Calculated properties

- a-Hf0.5Zr0.5O2 on a-SiO2, O atom (bonded to 1 H at 0.97 Å and 3 Hf at 2.15 to 2.35 Å; bonded to the added H; 4.4 Å into the amorphous Hf0.5Zr0.5O2 from the interface) at interstitial H (charge +1; 4.6 Å into the amorphous Hf0.5Zr0.5O2 from the interface) in a stack: r2SCAN ΔSCF on HSE06 geometries (remark: atoms' shifts narrowly missed their lab check; one small model of the interface) core-level shift (CLS) of O 1s from its mean binding energy inside the pristine (defect-free) amorphous Hf0.5Zr0.5O2 2.16 eV
- ruthenium monosilicide (Pm-3m, cubic), Rh diffusion via vacancies, on Si's site, paired with a vacancy of Si: PBEsol on r2SCAN geometries (remark: not checked against measurements) solute–vacancy binding energy (positive = attractive) -0.01 eV
- a single Co adatom at a close-packed step of Ag(100): r2SCAN+rVV10 (remark: this method missed its lab check on metal adatoms) adatom adsorption energy at the lower step edge, referenced to the isolated atom (negative if bound) -3.285 eV
- Mo (Im-3m), Al-P pair (Al on Mo's site and P on Mo's site), 108-site supercell, 4.47 Å apart, on lattice sites 4.46 Å apart, sharing 2 host neighbours: r2SCAN (remark: this method missed its lab check on indium's pairs in Cu and Ag; may not be converged with the k-mesh) binding energy of the complex (positive if association is favoured) 0.002 eV
- α-quartz silica (P3221, trigonal), pair made of a Ga-for-Si substitution and a Sn-for-Si substitution, charge 0, spin 1/2, about C1 symmetry, nucleus: Si with 4 O at 1.60 to 1.62 Å, 3.79 Å from the atom with the most spin: DD-PBE0 on HSE06 geometries site spin magnetisation (Voronoi-cell integration) 0.000 electrons
- amorphous In-Ga-Zn oxide (In:Ga:Zn = 3:1:1), O atom (bonded to 2 In and 2 Zn; 2.36 Å from the defect) at an O vacancy with one H 2.7 Å away (charge -1; as H on metal; the missing O was bonded to 4 In; the metals nearest to the vacant site are In at 1.9 Å, In at 2.3 Å, In at 2.6 Å, In at 2.7 Å and In at 2.8 Å): r2SCAN (remark: not checked against measurements; a learned potential made the glass; it may ionize in a larger cell; metals trap two of the electrons, and in HSE06 such forms are almost never as stable as charge +1; without the cell's charged background, about 0.2 eV higher per unit of positive charge; with the core hole its sign may differ) ΔE_B(O 1s, initial state) with respect to the pristine-film O average -0.13 eV, O 1s binding energy shift in the initial-state approximation, relative to the same atom without the defect -0.16 eV
- silicon (Fd-3m, cubic), Si-site Hf at a perfect (undissociated) screw dislocation, Burgers vector 1/2⟨110⟩, line along ⟨110⟩, core structure: glide set, reconstructed with a double period, one defect per 15.4 Å of line: HSE06 on r2SCAN geometries (remark: the same calculation in r2SCAN missed its lab check) E_b to the dislocation (q = 0, E_b > 0 attractive) 1.72 eV
- near-interfacial V_O in an amorphous Al2O3/InGa3Zn2O8 bilayer, both layers amorphous, 0.7 Å into the amorphous Al2O3 from interface 1: TASK (remark: one site in one model; one charge is only metastable; the same calculation in HSE06 missed its lab check) +1/0 CTL referenced to the VBM of amorphous InGa3Zn2O8 3.04 eV